With r²SCAN, we obtain for an In DB (neighbors: 2 P, 1 O) near the HfO$_{2}$/InP(001) interface (In-terminated InP) (1.0 Å into the InP from interface 2, the lower cation-terminated (001) face of InP against HfO2, Fermi level at the VBM of InP, against H2 molecules) (remark: one site in one model; not checked against measurements) a formation energy from the H-passivated site (charge +1) of -1.42 eV.